HSE06 run on monoclinic Sn2HgMg3Se8 [C2/m] finished: theoretical VBM–CBM gap = 0.80 eV
r2SCANh run on W(AsO3)(AsO4) [C2] finished: theoretical VBM–CBM gap = 3.33 eV
HSE06 run on orthorhombic BaSiTeSe2 [Pnma] finished: theoretical VBM–CBM gap = 2.08 eV
r²SCAN run on Ti4GaGe3Sb3Te [P-4m2] finished: theoretical VBM–CBM gap = 0.00 eV